First-principles data

hydroxylated monoclinic HfO2(-111) surface (2.3 terminal OH/nm², 2.3 bridging OH/nm²), surface Hf atom (bonded to 6 O, and to Br of the adsorbate; 1.8 Å below the adsorbate-free surface's top heavy atom) beside the adsorbed product of the step O-H* + O-HfBr3* → (O)2HfBr2* + HBr (earlier: HfBr4 binds at O-H and loses Br as HBr), coverage 0.76 per nm² by r²SCAN on r²SCAN+rVV10 geometries (remark: the product may have lower forms) => Bader charge of Hf (ground state) 2.62 e, Bader charge of Hf (with the core hole, counting its charge) 2.74 e
α-cristobalite SiO2(101) surface with 4.9 single silanol groups per nm², Hf atom (in C8H21HfN2O; bonded to O and 2 N, and to 2 O of the surface) of the adsorbed product of the step O-Hf(NEt2)3* + H2O → O-Hf(NEt2)2(OH)* + HNEt2 (earlier: Hf(NEt2)4 binds at O-H and loses NEt2 as HNEt2), coverage 0.61 per nm² by r²SCAN on r²SCAN+rVV10 geometries (remark: the product may have lower forms) => Bader charge of Hf (ground state) 2.48 e, Bader charge of Hf (with the core hole, counting its charge) 2.53 e, adsorbate's gain of Bader electrons with the core hole (which overstates the charge transfer) 0.21